[MACE-MPA-0 (machine-learned potential)] Y2GeSiO7 (Pm): volume = 14 Å³ per atom
[DFT (LDA)] WTaS4 (P-6m2, #187): formation energy = -1.1 eV per atom
[DFT (r2SCAN)] Al10Ni3PtRh (Pm, #6): formation energy = -0.5 eV per atom
[DFT-PBE] ordered Sn0.1Ge0.7Si0.2 (R3m, #160), (0001)-plane biaxial strain: +2%: volume = 25 Å³ per atom